{"formula": "BH3 adsorbed on Ru(10-15)", "xc": "r2SCAN+rVV10//rev-vdW-DF2", "remark": "the same calculation in rev-vdW-DF2 missed its lab check on binding energies", "ΔG_ads (harmonic approximation, 200 °C, 10 Pa) [eV]": -2.11, "ΔG_ads (harmonic approximation, 300 °C, 10 Pa) [eV]": -1.86, "ΔG_ads (harmonic approximation, 400 °C, 10 Pa) [eV]": -1.62}
{"formula": "CH3CHCH2 adsorbed on Mo(110)", "xc": "rev-vdW-DF2", "remark": "this method missed its lab check on binding energies", "ΔG_ads (harmonic approximation, 200 °C, 10 Pa) [eV]": -0.46, "ΔG_ads (harmonic approximation, 300 °C, 10 Pa) [eV]": -0.19, "ΔG_ads (harmonic approximation, 400 °C, 10 Pa) [eV]": 0.08}
{"formula": "SiI3CH3 adsorbed at the (011) face of PtSi with Si termination (axis convention b < a < c)", "xc": "optB88-vdW//rev-vdW-DF2", "remark": "the same calculation in rev-vdW-DF2 missed its lab check on binding energies", "ΔG_ads (harmonic approximation, 200 °C, 10 Pa) [eV]": 0.53, "ΔG_ads (harmonic approximation, 300 °C, 10 Pa) [eV]": 0.80, "ΔG_ads (harmonic approximation, 400 °C, 10 Pa) [eV]": 1.06}
{"formula": "surface-bound AlBrCl2 on aluminum-terminated Al3Ta(110)", "xc": "RPBE//rev-vdW-DF2", "remark": "the same calculation in rev-vdW-DF2 missed its lab check on binding energies", "ΔG_ads (harmonic approximation, 200 °C, 10 Pa) [eV]": -0.13, "ΔG_ads (harmonic approximation, 300 °C, 10 Pa) [eV]": 0.13, "ΔG_ads (harmonic approximation, 400 °C, 10 Pa) [eV]": 0.39}
{"formula": "Hf(N(CH3)2)4 adsorbed on Hf/N-terminated HfN(100)", "xc": "r2SCAN+rVV10//rev-vdW-DF2", "remark": "the same calculation in rev-vdW-DF2 missed its lab check on binding energies; the program warned about an electronic state", "ΔG_ads (harmonic approximation, 200 °C, 10 Pa) [eV]": -1.91, "ΔG_ads (harmonic approximation, 300 °C, 10 Pa) [eV]": -1.53, "ΔG_ads (harmonic approximation, 400 °C, 10 Pa) [eV]": -1.14}
{"formula": "surface-bound C2H4 on silicon-terminated tetragonal MoSi2(112)", "xc": "optB88-vdW//rev-vdW-DF2", "remark": "the same calculation in rev-vdW-DF2 missed its lab check on binding energies", "ΔG_ads (harmonic approximation, 200 °C, 10 Pa) [eV]": -0.02, "ΔG_ads (harmonic approximation, 300 °C, 10 Pa) [eV]": 0.24, "ΔG_ads (harmonic approximation, 400 °C, 10 Pa) [eV]": 0.50}
{"formula": "CH3NH2 adsorbed on Al-terminated θ-CuAl2(001)", "xc": "RPBE//rev-vdW-DF2", "remark": "the same calculation in rev-vdW-DF2 missed its lab check on binding energies", "ΔG_ads (harmonic approximation, 200 °C, 10 Pa) [eV]": 0.61, "ΔG_ads (harmonic approximation, 300 °C, 10 Pa) [eV]": 0.86, "ΔG_ads (harmonic approximation, 400 °C, 10 Pa) [eV]": 1.10}
{"formula": "AlFI2 adsorbed on Al/Ni-terminated NiAl(110)", "xc": "optB88-vdW//rev-vdW-DF2", "remark": "the same calculation in rev-vdW-DF2 missed its lab check on binding energies; a bond is so stretched that an adsorbate may be little more than its pieces; some starts fell apart, so it may be short-lived", "ΔG_ads (harmonic approximation, 200 °C, 10 Pa) [eV]": -0.75, "ΔG_ads (harmonic approximation, 300 °C, 10 Pa) [eV]": -0.48, "ΔG_ads (harmonic approximation, 400 °C, 10 Pa) [eV]": -0.21}
{"formula": "acetylacetonato complex Rh(acac)(CO)2 adsorbed on the (111) face of rhodium", "case": "acac: acetylacetonate", "xc": "r2SCAN+rVV10//rev-vdW-DF2", "remark": "the same calculation in rev-vdW-DF2 missed its lab check on binding energies; the slab's lower magnetic state isn't used", "ΔG_ads (harmonic approximation, 200 °C, 10 Pa) [eV]": -2.46, "ΔG_ads (harmonic approximation, 300 °C, 10 Pa) [eV]": -2.14, "ΔG_ads (harmonic approximation, 400 °C, 10 Pa) [eV]": -1.83}
{"formula": "Al(CH3)2Br adsorbed on Al/Sc-terminated Al3Sc(111)", "xc": "RPBE//rev-vdW-DF2", "remark": "the same calculation in rev-vdW-DF2 missed its lab check on binding energies; some starts fell apart, so it may be short-lived", "ΔG_ads (harmonic approximation, 200 °C, 10 Pa) [eV]": 0.74, "ΔG_ads (harmonic approximation, 300 °C, 10 Pa) [eV]": 1.01, "ΔG_ads (harmonic approximation, 400 °C, 10 Pa) [eV]": 1.28}
{"formula": "SiF3N(CH3)2 adsorbed on Ni-terminated δ-Ni2Si(100) (axes b < a < c)", "xc": "r2SCAN+rVV10//rev-vdW-DF2", "remark": "the same calculation in rev-vdW-DF2 missed its lab check on binding energies", "ΔG_ads (harmonic approximation, 200 °C, 10 Pa) [eV]": 0.05, "ΔG_ads (harmonic approximation, 300 °C, 10 Pa) [eV]": 0.34, "ΔG_ads (harmonic approximation, 400 °C, 10 Pa) [eV]": 0.61}
{"formula": "AlH2(CH3CH(CH3)O) adsorbed on Al-terminated γ-TiAl(110)", "xc": "RPBE//rev-vdW-DF2", "remark": "the same calculation in rev-vdW-DF2 missed its lab check on binding energies; some starts fell apart, so it may be short-lived", "ΔG_ads (harmonic approximation, 200 °C, 10 Pa) [eV]": -0.18, "ΔG_ads (harmonic approximation, 300 °C, 10 Pa) [eV]": 0.10, "ΔG_ads (harmonic approximation, 400 °C, 10 Pa) [eV]": 0.39}
{"formula": "SiH3OC(CH3)(CHC(CH3)(O)) adsorbed on Co(0001)", "xc": "r2SCAN+rVV10//rev-vdW-DF2", "remark": "the same calculation in rev-vdW-DF2 missed its lab check on binding energies; a lower, chelated state may have been missed; some starts fell apart, so it may be short-lived", "ΔG_ads (harmonic approximation, 200 °C, 10 Pa) [eV]": 0.10, "ΔG_ads (harmonic approximation, 300 °C, 10 Pa) [eV]": 0.36, "ΔG_ads (harmonic approximation, 400 °C, 10 Pa) [eV]": 0.62}
{"formula": "surface-bound CO on silicon-terminated TaSi2(10-12)", "xc": "rev-vdW-DF2", "remark": "this method missed its lab check on binding energies", "ΔG_ads (harmonic approximation, 200 °C, 10 Pa) [eV]": -0.28, "ΔG_ads (harmonic approximation, 300 °C, 10 Pa) [eV]": -0.05, "ΔG_ads (harmonic approximation, 400 °C, 10 Pa) [eV]": 0.18}
{"formula": "AlH2Cl adsorbed on Ir(111)", "xc": "RPBE//rev-vdW-DF2", "remark": "the same calculation in rev-vdW-DF2 missed its lab check on binding energies; a bond is so stretched that an adsorbate may be little more than its pieces", "ΔG_ads (harmonic approximation, 200 °C, 10 Pa) [eV]": -2.17, "ΔG_ads (harmonic approximation, 300 °C, 10 Pa) [eV]": -1.92, "ΔG_ads (harmonic approximation, 400 °C, 10 Pa) [eV]": -1.67}
{"formula": "C2H4/β-Mo2N(001) (mixed Mo/N termination)", "xc": "optB88-vdW//rev-vdW-DF2", "remark": "the same calculation in rev-vdW-DF2 missed its lab check on binding energies", "ΔG_ads (harmonic approximation, 200 °C, 10 Pa) [eV]": -0.27, "ΔG_ads (harmonic approximation, 300 °C, 10 Pa) [eV]": -0.02, "ΔG_ads (harmonic approximation, 400 °C, 10 Pa) [eV]": 0.23}
{"formula": "NiI2_ads on nickel (111)", "xc": "rev-vdW-DF2", "remark": "this method missed its lab check on binding energies", "ΔG_ads (harmonic approximation, 200 °C, 10 Pa) [eV]": -2.80, "ΔG_ads (harmonic approximation, 300 °C, 10 Pa) [eV]": -2.53, "ΔG_ads (harmonic approximation, 400 °C, 10 Pa) [eV]": -2.26}
{"formula": "WI3 adsorbed on Si-terminated tetragonal WSi2(112)", "xc": "r2SCAN+rVV10//rev-vdW-DF2", "remark": "the same calculation in rev-vdW-DF2 missed its lab check on binding energies", "ΔG_ads (harmonic approximation, 200 °C, 10 Pa) [eV]": -4.60, "ΔG_ads (harmonic approximation, 300 °C, 10 Pa) [eV]": -4.30, "ΔG_ads (harmonic approximation, 400 °C, 10 Pa) [eV]": -4.00}
{"formula": "surface-bound SiH3Cl on silicon-terminated NbSi2(10-12)", "xc": "r2SCAN+rVV10//rev-vdW-DF2", "remark": "the same calculation in rev-vdW-DF2 missed its lab check on binding energies; some starts fell apart, so it may be short-lived", "ΔG_ads (harmonic approximation, 200 °C, 10 Pa) [eV]": 0.18, "ΔG_ads (harmonic approximation, 300 °C, 10 Pa) [eV]": 0.43, "ΔG_ads (harmonic approximation, 400 °C, 10 Pa) [eV]": 0.68}
{"formula": "Ru(C6H6)(chd) adsorbed on Ru/Si-terminated CsCl-type RuSi(110)", "case": "chd: 1,3-cyclohexadiene", "xc": "rev-vdW-DF2", "remark": "this method missed its lab check on binding energies", "ΔG_ads (harmonic approximation, 200 °C, 10 Pa) [eV]": 0.51, "ΔG_ads (harmonic approximation, 300 °C, 10 Pa) [eV]": 0.79, "ΔG_ads (harmonic approximation, 400 °C, 10 Pa) [eV]": 1.06}
{"formula": "AlHF2* on Al/Ir-terminated IrAl(110)", "xc": "rev-vdW-DF2", "remark": "this method missed its lab check on binding energies; a bond is so stretched that an adsorbate may be little more than its pieces", "ΔG_ads (harmonic approximation, 200 °C, 10 Pa) [eV]": -1.73, "ΔG_ads (harmonic approximation, 300 °C, 10 Pa) [eV]": -1.48, "ΔG_ads (harmonic approximation, 400 °C, 10 Pa) [eV]": -1.22}
{"formula": "ScI3 adsorbed on Sc/Si-terminated ScSi(010) (axes c < a < b)", "xc": "rev-vdW-DF2", "remark": "this method missed its lab check on binding energies", "ΔG_ads (harmonic approximation, 200 °C, 10 Pa) [eV]": -2.80, "ΔG_ads (harmonic approximation, 300 °C, 10 Pa) [eV]": -2.52, "ΔG_ads (harmonic approximation, 400 °C, 10 Pa) [eV]": -2.24}
{"formula": "cyclic surface species cyclo[C(CH2CH3)CH2CH2CH2CH] on the mixed aluminum/cobalt-terminated CoAl(110) face", "xc": "rev-vdW-DF2", "remark": "this method missed its lab check on binding energies", "ΔG_ads (harmonic approximation, 200 °C, 10 Pa) [eV]": 0.24, "ΔG_ads (harmonic approximation, 300 °C, 10 Pa) [eV]": 0.53, "ΔG_ads (harmonic approximation, 400 °C, 10 Pa) [eV]": 0.81}
{"formula": "CpH adsorbed on Ni/Si-terminated NiSi(111)", "xc": "RPBE//rev-vdW-DF2", "remark": "the same calculation in rev-vdW-DF2 missed its lab check on binding energies", "ΔG_ads (harmonic approximation, 200 °C, 10 Pa) [eV]": 0.69, "ΔG_ads (harmonic approximation, 300 °C, 10 Pa) [eV]": 0.99, "ΔG_ads (harmonic approximation, 400 °C, 10 Pa) [eV]": 1.29}
{"formula": "NH3 adsorbed on Al-terminated RuAl(100)", "xc": "RPBE//rev-vdW-DF2", "remark": "the same calculation in rev-vdW-DF2 missed its lab check on binding energies", "ΔG_ads (harmonic approximation, 200 °C, 10 Pa) [eV]": 0.55, "ΔG_ads (harmonic approximation, 300 °C, 10 Pa) [eV]": 0.77, "ΔG_ads (harmonic approximation, 400 °C, 10 Pa) [eV]": 0.98}
{"formula": "Ti(N(CH3)2)3Cp adsorbed on Al-terminated Al3Ti(110)", "xc": "rev-vdW-DF2", "remark": "this method missed its lab check on binding energies", "ΔG_ads (harmonic approximation, 200 °C, 10 Pa) [eV]": 0.54, "ΔG_ads (harmonic approximation, 300 °C, 10 Pa) [eV]": 0.87, "ΔG_ads (harmonic approximation, 400 °C, 10 Pa) [eV]": 1.19}
{"formula": "CH3CHNCH3 on Si-terminated RhSi(011) (MnP prototype, axes b < a < c)", "xc": "rev-vdW-DF2", "remark": "this method missed its lab check on binding energies", "ΔG_ads (harmonic approximation, 200 °C, 10 Pa) [eV]": -0.27, "ΔG_ads (harmonic approximation, 300 °C, 10 Pa) [eV]": -0.01, "ΔG_ads (harmonic approximation, 400 °C, 10 Pa) [eV]": 0.24}
{"formula": "surface-bound MoCl5 on silicon-terminated Mo5Si3(110)", "xc": "r2SCAN+rVV10//rev-vdW-DF2", "remark": "the same calculation in rev-vdW-DF2 missed its lab check on binding energies", "ΔG_ads (harmonic approximation, 200 °C, 10 Pa) [eV]": -2.58, "ΔG_ads (harmonic approximation, 300 °C, 10 Pa) [eV]": -2.27, "ΔG_ads (harmonic approximation, 400 °C, 10 Pa) [eV]": -1.96}
{"formula": "surface-bound C6H6 on silicon-terminated Mo3Si(110)", "xc": "rev-vdW-DF2", "remark": "this method missed its lab check on binding energies", "ΔG_ads (harmonic approximation, 200 °C, 10 Pa) [eV]": 0.59, "ΔG_ads (harmonic approximation, 300 °C, 10 Pa) [eV]": 0.80, "ΔG_ads (harmonic approximation, 400 °C, 10 Pa) [eV]": 1.02}
{"formula": "AlH2(iPr-amd) adsorbed on Cu(111)", "case": "iPr-amd: N,N'-diisopropylacetamidinate", "xc": "optB88-vdW//rev-vdW-DF2", "remark": "the same calculation in rev-vdW-DF2 missed its lab check on binding energies; some starts fell apart, so it may be short-lived", "ΔG_ads (harmonic approximation, 200 °C, 10 Pa) [eV]": -0.41, "ΔG_ads (harmonic approximation, 300 °C, 10 Pa) [eV]": -0.13, "ΔG_ads (harmonic approximation, 400 °C, 10 Pa) [eV]": 0.15}
{"formula": "adsorbed Br atom on TiN(100) with mixed N–Ti termination", "xc": "RPBE//rev-vdW-DF2", "remark": "the same calculation in rev-vdW-DF2 missed its lab check on binding energies", "ΔG_ads (harmonic approximation, 200 °C, 10 Pa) [eV]": -2.14, "ΔG_ads (harmonic approximation, 300 °C, 10 Pa) [eV]": -1.94, "ΔG_ads (harmonic approximation, 400 °C, 10 Pa) [eV]": -1.74}